Simulation summary

fluorinated monoclinic ZrO2(-111), with 18.0 F per nm², reaction Zr(py)2* + 4 F* → Zr vacancy + ZrF4(py)2(g) (py = pyridine) at a top Zr atom (originally bonded to 6 F; already out on the surface, 6.4 Å from its lattice site), in a rebuilt form of the surface, 1.33 nm² cell | r²SCAN+rVV10 (remark: not checked against measurements; crowded by its periodic images; includes a rearrangement of the surface; the surface has many rebuilt forms, and lower ones may exist; the surface is metastable, as it has a lower form) | etch product desorption energy 3.94 eV
bare alpha-Al2O3(0001), reaction Al(OCH3)3* + 3 H* (on O) → Al vacancy holding 3 H + Al(OCH3)3(g) at a top Al atom (originally bonded to 3 O), 1.37 nm² supercell | HSE06-D3(BJ)//r²SCAN+rVV10 (remark: not checked against measurements) | etch product desorption energy 7.33 eV
AlF3 (amorphous), reaction Al(py)* + 3 F* → Al vacancy + AlF3(py)(g) (py = pyridine) at a top Al atom (originally bonded to 5 F), 1.39 nm² supercell | ωB97M-V//r²SCAN+rVV10 (remark: not checked against measurements; one site of one small amorphous model) | etch product desorption energy 3.58 eV
α-PdCl2(110), reaction Pd(PEt3)2* + 2 Cl* → Pd vacancy + PdCl2(PEt3)2(g) at a top Pd atom (originally bonded to 4 Cl), 1.55 nm² cell | r²SCAN+rVV10 (remark: not checked against measurements) | etch product desorption energy 3.50 eV
fluorinated anatase TiO2(101), with 10.3 F per nm², reaction Ti(NMe2)4* → Ti vacancy + Ti(NMe2)4(g) at a top Ti atom (originally bonded to 4 O and 2 F), 1.16 nm² cell | HSE06-D3(BJ)//r²SCAN+rVV10 (remark: not checked against measurements; a state may be metastable) | etch product desorption energy 2.43 eV
ZnF2(110), reaction Zn(NMe3)2* + 2 F* → Zn vacancy + ZnF2(NMe3)2(g) at a top Zn atom (originally bonded to 5 F), 1.65 nm² cell | HSE06-D3(BJ)//r²SCAN+rVV10 (remark: not checked against measurements; a state may be metastable) | etch product desorption energy 2.84 eV
β-ZrF4(100) carrying one extra ZrF4 formula unit, reaction Zr(NMe3)* + 4 F* → ZrF4(NMe3)(g) at the added Zr atom (originally bonded to 6 F), 1.54 nm² supercell | RPBE//r²SCAN+rVV10 (remark: not checked against measurements) | etch product desorption energy -0.23 eV
GaF3(01-12) slab at its fivefold-coordinated site, reaction Ga(NMe3)2* + 3 F* → Ga vacancy + GaF3(NMe3)2(g) at a top Ga atom (originally bonded to 5 F), 2.01 nm² supercell | RPBE//r²SCAN+rVV10 (remark: not checked against measurements; a state may be metastable) | etch product desorption energy 0.29 eV
ScF3(100) slab at its fivefold-coordinated site, reaction Sc(tfac)* + 2 F* → Sc vacancy + ScF2(tfac)(g) (tfac = trifluoroacetylacetonate) at a top Sc atom (originally bonded to 5 F), 1.62 nm² supercell | ωB97M-V//r²SCAN+rVV10 (remark: not checked against measurements; includes a rearrangement of the surface; the vacancy's form may be peculiar to r2SCAN+rVV10) | etch product desorption energy 5.77 eV
SnF4(001), reaction Sn(tfac)3* + F* → Sn vacancy + SnF(tfac)3(g) (tfac = trifluoroacetylacetonate) at a top Sn atom (originally bonded to 6 F), 1.65 nm² cell | HSE06-D3(BJ)//r²SCAN+rVV10 (remark: not checked against measurements; a state may be metastable; crowded by its periodic images) | etch product desorption energy 3.07 eV
HfF4(-111) facet, reaction Hf(CH3)2* + 2 F* → Hf vacancy + HfF2(CH3)2(g) at a top Hf atom (originally bonded to 6 F), 1.78 nm² supercell | RPBE//r²SCAN+rVV10 (remark: not checked against measurements) | etch product desorption energy 0.84 eV